DFT results

orthorhombic LiPuO3 (#62) by r2SCAN shifted to the HSE06 gap → refractive index at 589 nm for light polarized along a 2.69, RI at 589 nm (along b) 2.65, refractive index along the c axis at 589 nm 2.55